Simulation summary

| Formula | Case | Theory | Remark | Result |
|---|---|---|---|---|
| free pair of neutral arsenic and gold atoms | lowest electronic state found, relative to the separate atoms | scalar-relativistic r2SCAN | not checked against measurements | interaction energy ΔE_int at 0.8 Å 549.5 eV; interaction energy ΔE_int at 0.9 Å 339.9 eV; interaction energy ΔE_int at 1 Å 212.3 eV; interaction energy ΔE_int at 1.1 Å 131.7 eV; interaction energy ΔE_int at 1.2 Å 81.45 eV; interaction energy ΔE_int at 1.3 Å 50.19 eV |
| free pair of neutral nitrogen and potassium atoms | lowest electronic state found, relative to the separate atoms | scalar-relativistic MP2 | not checked against measurements | interaction energy ΔE_int at 0.8 Å 72.29 eV; interaction energy ΔE_int at 0.9 Å 41.62 eV; interaction energy ΔE_int at 1 Å 24.50 eV; interaction energy ΔE_int at 1.1 Å 14.95 eV; interaction energy ΔE_int at 1.2 Å 9.570 eV; interaction energy ΔE_int at 1.3 Å 6.462 eV |
| free pair of neutral magnesium and barium atoms | lowest electronic state found, relative to the separate atoms | scalar-relativistic PBE0 | not checked against measurements | interaction energy ΔE_int at 0.5 Å 1241.4 eV; interaction energy ΔE_int at 0.6 Å 738.3 eV; interaction energy ΔE_int at 0.7 Å 452.4 eV; interaction energy ΔE_int at 0.8 Å 281.9 eV; interaction energy ΔE_int at 0.9 Å 183.4 eV; interaction energy ΔE_int at 1 Å 125.4 eV |
| free pair of neutral calcium and strontium atoms | lowest electronic state found, relative to the separate atoms | scalar-relativistic ωB97M-V | not checked against measurements | interaction energy ΔE_int at 2 Å 6.441 eV; interaction energy ΔE_int at 2.2 Å 4.297 eV; interaction energy ΔE_int at 2.4 Å 3.214 eV; interaction energy ΔE_int at 2.6 Å 2.585 eV; interaction energy ΔE_int at 2.8 Å 1.954 eV; interaction energy ΔE_int at 3 Å 1.422 eV |